First-principles data

PBE predicts that epsilon-iron monosilicide (+2% biaxial strain parallel to (111)) has an energy relative to the unstrained cell of 12.21 meV/atom and a mean in-plane stress, positive in tension of 8.726 GPa.
PBE+D3(BJ) predicts that Se2S [C2] (-3% biaxial strain in the (001) plane, other dimensions held) has a calculated band gap of 0.81 eV.
LDA gives α-elemental tin [#227] (remark: doubtful) a density of states within about 0.2 eV of the Fermi level of 0.053 states/eV per atom.
r²SCAN predicts that Ca2LaTaN4 [I-4m2] (remark: doubtful) has a density of states within about 0.2 eV of the Fermi level of 0.021 states/eV per atom.